Calculated properties

| Formula | System | Method | Remark | Result |
|---|---|---|---|---|
| ruthenium impurity at the Σ5 (210)[001] symmetric tilt boundary in fcc copper | GB solute coverage = 1.17 atoms nm⁻² | RPBE | the same calculation in r2SCAN missed its lab check | impurity segregation energy at its preferred segregation site, relative to its preferred site in bulk copper (negative if bound) 0.03 eV |
| in-plane O diffusion at the Cu(111)/TiN(111) coincidence interface (Ti-terminated TiN) | commensurate 4:3 interface supercell, rotated 30°, TiN strained -2.4%/-2.4% | r²SCAN | this method missed its lab check; an idealized interface | energy change on segregation from the lowest-energy site in bulk Cu (negative if energetically favourable) -3.07 eV |
| S diffusion along the coincidence interface of Cu(111) with β-Si3N4(0001) | commensurate 9:1 interface supercell, rotated 0°, Si3N4 strained -0.3%/-0.3% | GGA-PBEsol | the same calculation in r2SCAN missed its lab check; an idealized interface | energy change on segregation from the lowest-energy site in bulk Cu (negative if energetically favourable) -0.56 eV |